r2SCAN+rVV10 predicts that the band of the bend of OH bonded to two Al and Mo (2 modes per cell) at the reacting site after the step O-H* + O-MoF5* → (O)2MoF4* + HF (earlier: MoF6 binds at O-H and loses F as HF) on α-Al$_{2}$O$_{3}$(0001) (hydroxylated, bridging OH: 15.3 nm⁻²) (1.4 nm² supercell) (remark: not checked against measurements; the product may have lower forms; less sure, as it couples to atoms that were held) has an IR intensity per cell from the dynamic dipole normal to the surface of 11 km/mol. DFT-PBEsol gives the band of the antisymmetric C-H stretch of CH3 bonded to Si (6 modes per cell) at the reacting site after the step N-H* + SiMe3Cl → N-SiMe3* + HCl on β-Si$_{3}$N$_{4}$(0001) with 6.0 NH$_{2}$/nm² and 6.0 NH/nm² (1.5 nm² supercell) (remark: not checked against measurements; the product may have lower forms; rough, from few k-points) a per-cell infrared absorption intensity summed over x and y in the surface plane of 43 km/mol. DFT-PBEsol gives the band of the symmetric Si-O stretch of O bonded to C and Si (mixed with the skeletal bend at Si bonded to C and three O; one mode per cell) at the reacting site after the step O-H* + SiPh(OMe)3 → O-SiPh(OMe)2* + MeOH on amorphous SiO2 with 4.1 OH per nm² (1.5 nm² cell) (remark: not checked against measurements; one small patch, and a learned potential made the glass; the product may have lower forms; rough, from few k-points) a per-cell infrared absorption intensity summed over x and y in the surface plane of 150 km/mol. DFT-PBEsol predicts that the band of the rock of SiH2 bonded to two Si (mixed with the motion of the slab's own bonds; torsion of SiH2 bonded to Si; the lower in wavenumber of 2 such; one mode per cell) at the reacting site after the step Si2H6(g) → Si2H5* + H* (at the two atoms of one dimer (bare Si and bare Si)) on clean Si0.75Ge0.25(001)-2×1 (2.4 nm² supercell) (remark: not checked against measurements; the product may have lower forms; less sure, as it couples to atoms that were held; rough, from few k-points) has a per-cell infrared absorption intensity summed over x and y in the surface plane of 6.7 km/mol.